| Crystal | Case | Method | Remark | Result |
|---|---|---|---|---|
| reaction Ru(C6H6)(chd)* + O* → Ru(cyclo[CCHCHCHCHCH])(chd)* + OH* on Ru(10-11) | chd: 1,3-cyclohexadiene | RPBE//rev-vdW-DF2 | this method puts whole depositions too far uphill; an adsorbate's ring lies on the surface, and has nearly left its metal | reaction energy (each species adsorbed separately) -1.52 eV |
| reaction cyclo[CCHCHCHCH]* → cyclo[CCCHCHCH]* + H* on Al/Cu-terminated θ-CuAl2(101) | - | r²SCAN+rVV10//rev-vdW-DF2 | not checked against measurements | reaction energy (each species adsorbed separately) 0.05 eV |
| SiH2Cl2(ads) → SiH2Cl(ads) + Cl(ads) on Si-terminated tetragonal WSi2(112), N(CH3)2-precovered at 4.0 nm⁻² | slab area 1.24 × 10⁻¹⁴ cm² per cell | rev-vdW-DF2 | not checked against measurements | reaction energy (each species adsorbed separately) -0.76 eV |
| elementary step SiH3CH3* + * → CH3* + SiH3* on Si-terminated Mo5Si3(110) | - | RPBE//rev-vdW-DF2 | not checked against measurements | reaction energy (each species adsorbed separately) -0.05 eV |
| reaction Ta((CH3)3CN)(HN(CH3)2)(N(CH3)2)(NH2)* → Ta((CH3)3CN)(N(CH3)2)(NH2)* + HN(CH3)2* on N-terminated ε-TaN(10-11) | - | optB88-vdW//rev-vdW-DF2 | this method puts whole depositions too far uphill | reaction energy (each species adsorbed separately) -1.23 eV |
| CHCCCHCCO* dissociation into CHCCCHC* and CO* on Ir(100) | - | RPBE//rev-vdW-DF2 | not checked against measurements | reaction energy (each species adsorbed separately) -0.51 eV |
| hydroxylated cubic bixbyite In2O3(111) with 3.4 bridging OH groups per nm² | reaction O-H* + O-GaMe2* → (O)2GaMe* + CH4 (later ligand exchange; following O-H* + GaMe3 → O-GaMe2* + CH4; the grafted Ga is bonded to one O and one OH of the surface), slab model with a 1.78 nm² lateral cell | HSE06-D3(BJ)//r²SCAN+rVV10 | not checked against measurements | reaction energy (to the separated products, at the best site found) 0.66 eV |
| surface reaction MoBr3(a) → MoBr2(a) + Br(a) on the Si termination of Mo3Si(110) in the presence of 17.7 preadsorbed Si atoms per nm² | slab area 1.35 × 10⁻¹⁴ cm² per cell | optB88-vdW//rev-vdW-DF2 | this method puts whole depositions too far uphill; the surface itself rearranges; an adsorbed state may be short-lived; the search may have missed a lower arrangement of the layer | reaction energy (each species adsorbed separately) -0.18 eV |
| I-transfer step Al(N(CH3)2)3* + CuI* → Al(N(CH3)2)3I* + Cu* on Al/Cu-terminated η2-CuAl(001) (b < c < a axis setting) | - | optB88-vdW//rev-vdW-DF2 | this method puts whole depositions too far uphill | reaction energy (each species adsorbed separately) 0.27 eV |
| transformation of surface-bound Hf(NH3)Br4 into surface-bound Hf(HBr)(NH2)Br3 on the hafnium/nitrogen-terminated (100) face of HfN | - | r²SCAN+rVV10//rev-vdW-DF2 | this method puts whole depositions too far uphill | reaction energy (each species adsorbed separately) 1.63 eV |
| non-crystalline La2Si2O7 | reaction Si-O + HF → Si-F + H-O of one molecule with one Si-O bond, lowest value found among bonds of this type | PBE0-D3(BJ) on r²SCAN+rVV10 geometries | the same calculation in r2SCAN+rVV10 missed its lab check on reaction energies; a learned potential made the glass; the search is unsure in glasses with a metal | reaction energy (from the free gas and the empty glass, negative if favourable) -1.13 eV |
| clean Si(001)-2×1 | reaction PH2C(CH3)3(g) → PHC(CH3)3* + H* (dissociative adsorption) at facing atoms of two dimer rows (bare Si and bare Si), 2.36 nm² cell | rev-vdW-DF2//r²SCAN+rVV10 | not checked against measurements; a state with two lone dangling bonds may have a lower, spin-polarized form | reaction energy (from the separated reactants to the product) -1.84 eV |
| hydroxylated β-Ga2O3 substrate, (010) face, OH site density 5.8 nm^-2 (terminal) and 5.8 nm^-2 (bridging) | reaction O-H* + GaMe2(OiPr) → O-GaMe(OiPr)* + CH4 (first ligand exchange), slab model with a 1.37 nm² lateral cell | HSE06-D3(BJ)//r²SCAN+rVV10 | not checked against measurements; other bonds change too | reaction energy (from the separated reactants to the adsorbed products, before desorption) -2.54 eV |
| the reaction Co(CH2CHCH2)(CO)3* → Co(CH2CHCH)(CO)3* + H* on Co/Si-terminated CoSi(100) precovered with 14.1 Si per nm² | 1.56 nm² cell | r²SCAN+rVV10//rev-vdW-DF2 | this method puts whole depositions too far uphill; the surface itself rearranges; an adsorbed state may be short-lived; the slab's lower magnetic state isn't used | reaction energy (each species adsorbed separately) -0.78 eV |
| InF3 (01-12) | ligand transfer F* + AlCl(CH3)2 → Cl* + AlF(CH3)2, which hands Cl to a top In atom (originally bonded to 6 F; already with 1 Cl in place of as many F), periodic surface cell, 1.17 nm² in area | ωB97M-V//r²SCAN+rVV10 | not checked against measurements; other bonds change too | reaction energy (from the most strongly bound state found to the separated products) 2.38 eV |
| the reaction CH3CCH* → CH2CCH* + H* on Si/Ti-terminated C54-TiSi2(131) (axes a < b < c) | - | rev-vdW-DF2 | not checked against measurements | reaction energy (each species adsorbed separately) 0.16 eV |
| the reaction C2H6* → C2H5* + H* on Rh(100) | - | r²SCAN+rVV10//rev-vdW-DF2 | not checked against measurements | reaction energy (each species adsorbed separately) -0.24 eV |
| the reaction Co(EtCp)2* + O* → Co(EtCp)* + cyclo[C(CH2CH3)(O)CHCHCHCH]* on Co(0001) | - | r²SCAN+rVV10//rev-vdW-DF2 | this method puts whole depositions too far uphill | reaction energy (each species adsorbed separately) -0.78 eV |
| the reaction NH3* + F* → NH2* + HF* on Al-terminated Ni2Al3(10-11) | - | rev-vdW-DF2 | not checked against measurements | reaction energy (each species adsorbed separately) 1.21 eV |
| loss of one I atom from adsorbed CH3CH2I to the Mo(110) surface, leaving C2H5* and I*, at a C6H6 precoverage of 1.7 per nm² | slab area 1.75 × 10⁻¹⁴ cm² per cell | RPBE//rev-vdW-DF2 | not checked against measurements | reaction energy (each species adsorbed separately) -1.62 eV |
| Co(NO)(ads) → Co(ads) + NO(ads) on CoSi2(110) with mixed Co/Si termination | - | rev-vdW-DF2 | this method puts whole depositions too far uphill | reaction energy (each species adsorbed separately) -0.50 eV |
| bond scission in AlH(CH3)2* to give AlH(CH3)* and CH3* on the RhAl(110) slab terminated by Al and Rh and precovered with rhodium at 15.8 atoms/nm² | slab area 1.01 × 10⁻¹⁴ cm² per cell | r²SCAN+rVV10//rev-vdW-DF2 | this method puts whole depositions too far uphill; a bond is so stretched that an adsorbate may be little more than its pieces; a pose with a barely broken bond is lower; an adsorbed state may be short-lived; it may split as it lands | reaction energy (each species adsorbed separately) -0.54 eV |
| the reaction Ti(N(CH3)2)2(NH)Cl* → Ti(N(CH3)2)2(HCl)N* on N/Ti-terminated TiN(100) | - | rev-vdW-DF2 | this method puts whole depositions too far uphill | reaction energy (each species adsorbed separately) 2.62 eV |
| H loss from cyclo[CH2CH2CH2CH2CH2CH2]* to the surface, giving cyclo[CH2CH2CH2CH2CH2CH]* + H*, on Si/Ti-terminated Ti5Si3(0001) | - | optB88-vdW//rev-vdW-DF2 | not checked against measurements; the program warned about an electronic state | reaction energy (each species adsorbed separately) -1.58 eV |
| reaction Sc(Me-amd)Cp2* → Sc(cyclo[CCHCHCHCH])(Me-amd)(Cp)* + H* on Sc/Si-terminated ScSi(010) (axes c < a < b) | Me-amd: N,N'-dimethylacetamidinate | rev-vdW-DF2 | this method puts whole depositions too far uphill; an adsorbate's ring lies on the surface, and has nearly left its metal | reaction energy (each species adsorbed separately) -0.24 eV |
| hydroxylated monoclinic-phase ZrO2(-111) at 4.5 bridging OH per nm² | reaction O-H* + (O)2Zr(NEtMe)2* → (O)3Zr(NEtMe)* + HNEtMe (later ligand exchange; following O-H* + Zr(NEtMe)4 → O-Zr(NEtMe)3* + HNEtMe and then O-H* + O-Zr(NEtMe)3* → (O)2Zr(NEtMe)2* + HNEtMe; the grafted Zr is bonded to four O of the surface), simulation box cross-sectional area: 1.33 nm2 | rev-vdW-DF2//r²SCAN+rVV10 | not checked against measurements; the initial surface has a lower form | reaction energy (to the separated products, at the best site found) 0.54 eV |
| reaction Ni(iPr-dad)2* → Ni(iPr-dad)* + iPr-dad* on Ni(111) | iPr-dad: 1,4-diisopropyl-1,4-diazabutadiene | rev-vdW-DF2 | this method puts whole depositions too far uphill | reaction energy (each species adsorbed separately) -0.73 eV |
| amorphous Si2N2O with 1.7 NH2, 3.4 OH and 3.4 NH per nm² | etch step (*N)(*O)2SiF + HF(g) → (*O)2SiF2 + *NH (HF breaking the Si-N back bond), at the Si that starts bonded to F at 1.59, O at 1.62, O at 1.62 and N at 1.70 Å, whose 1.70 Å bond breaks, 1.18 nm² cell | HSE06-D3(BJ)//r²SCAN+rVV10 | not checked against measurements; its edge-sharing tetrahedra may be unusually reactive; one patch of a glass that a learned potential made; one site of one small amorphous model; the surface is metastable, as it has a lower form | reaction energy (from the separated reactants to the product) -0.59 eV |
| the reaction Al(C2H5)2(acac)* → Al(C2H5)(acac)* + C2H5* on Al/Ru-terminated RuAl(110) | acac: acetylacetonate | r²SCAN+rVV10//rev-vdW-DF2 | this method puts whole depositions too far uphill; the slab's lower magnetic state isn't used | reaction energy (each species adsorbed separately) -0.55 eV |
| reaction CH* → C* + H* on Ni-terminated δ-Ni2Si(100) (axes b < a < c) precovered with 13.4 Si per nm² | slab area 1.05 × 10⁻¹⁴ cm² per cell | rev-vdW-DF2 | not checked against measurements; the surface itself rearranges | reaction energy (each species adsorbed separately) 0.53 eV |
| non-crystalline GeSe | reaction Ge-Se + NH3 → Ge-NH2 + H-Se of one molecule with one Ge-Se bond, for one representative 2.4 Å Ge–Se bond, attacked Ge coordinated by 4 Se, leaving Se by 2 Ge, Ge–Se–Ge angle 98° | r²SCAN on r²SCAN+rVV10 geometries | the same calculation in r2SCAN+rVV10 missed its lab check on reaction energies; a learned potential made the glass | reaction energy (from the free gas and the empty glass, negative if favourable) 1.51 eV |
| surface reaction Al(CH3)2* + ZrI4* → Al(CH3)2I* + ZrI3* on Al-terminated D0_23-ZrAl3(110) | - | optB88-vdW//rev-vdW-DF2 | this method puts whole depositions too far uphill | reaction energy (each species adsorbed separately) 0.28 eV |